Computed values

At the PBE+D3(BJ) level, a neutral sulfur-site vacancy in Hf3 S1 Se5 (space group No. 156) (supercell size: 36 atoms) (remark: doubtful: the moment doesn't fit the electron count, so bands are partly filled on this k-mesh) shows a net spin moment of the cell of 1.758 μB and a largest spin moment on one atom of 0.197 μB.
At the DFT (PBE) level, selenium incorporated on the bromine sublattice (site 1 of 2) in Br1 Cu1 Hg1 S1 (space group No. 51) (12.5% Se-doped) (remark: doubtful: the moment doesn't fit the electron count, so bands are partly filled on this k-mesh) shows a net spin moment of the cell of 0.690 μB and a largest spin moment on one atom of 0.087 μB.
At the DFT (r2SCAN) level, a neutral Sc vacancy (site 2 of 3) in Sc5Al3N8 (space group C2/m) (32-atom cell) (remark: doubtful: the moment doesn't fit the electron count, so bands are partly filled on this k-mesh) shows a net spin moment of the cell of 1.187 μB and a largest spin moment on one atom of 0.296 μB.
According to DFT (r2SCAN), a neutral sodium-site vacancy in B1 Mg1 Na1 O3 (space group No. 15) (supercell size: 36 atoms) (remark: doubtful: the moment doesn't fit the electron count, so bands are partly filled on this k-mesh) has a net spin moment of the cell of 0.779 μB and a largest spin moment on one atom of 0.072 μB.
According to DFT (PBE), a neutral arsenic-site vacancy (site 1 of 4) in As2 Ba2 Se5 (space group No. 4) (supercell size: 36 atoms) (remark: doubtful: the moment doesn't fit the electron count, so bands are partly filled on this k-mesh) has a net spin moment of the cell of 0.862 μB and a largest spin moment on one atom of 0.125 μB.
At the LAK level, Ni substituting for Cu in AgCuS (space group Cmcm) (1 in 8) shows a net spin moment of the cell of 0.998 μB and a largest spin moment on one atom of 0.823 μB.
At the mBJ level, a neutral K vacancy in KNaI2 (space group R-3m) (28-atom cell) shows a net spin moment of the cell of 1 μB and a largest spin moment on one atom of 0.110 μB.
At the DFT (LDA) level, phosphorus incorporated on the sulfur sublattice in Ga2 S1 Se1 (space group No. 187) (12.5% P-doped) (remark: doubtful: the moment doesn't fit the electron count, so bands are partly filled on this k-mesh) shows a net spin moment of the cell of 0.545 μB and a largest spin moment on one atom of 0.120 μB.
According to DFT (PBE), copper incorporated on the nickel sublattice (site 2 of 2) in Cs2 I2 Ni3 P2 (space group No. 42) (8.33% Cu-doped) has a net spin moment of the cell of 1 μB and a largest spin moment on one atom of 0.250 μB.
According to DFT (PBEsol), Te substituting for As in Al3P2As (space group P3m1) (1 in 4) (remark: doubtful) has a net spin moment of the cell of 0.003 μB and a largest spin moment on one atom of 0.000 μB.
At the DFT (PBEsol) level, a neutral S vacancy in CaSO4 (space group Pmn21) (24-atom cell) shows a net spin moment of the cell of 6 μB and a largest spin moment on one atom of 1.581 μB.
At the DFT (LDA) level, a neutral titanium-site vacancy in O9 Sr3 Ti2 Zr1 (space group No. 164) (supercell size: 30 atoms) shows a net spin moment of the cell of 3.995 μB and a largest spin moment on one atom of 0.472 μB.